First-principles data

crystal	space group	functional	G_VRH [GPa]	Young's modulus (Voigt–Reuss–Hill average) [GPa]	Poisson's ratio (Hill)	polycrystalline longitudinal sound velocity [km s⁻¹]	polycrystalline shear wave velocity [km s⁻¹]	Debye temperature (elastic) [K]
MoIr3Pt2	C2/m, #12	MACE-MPA-0 (machine-learned potential)	150.9	392.3	0.299	5.168	2.765	373.7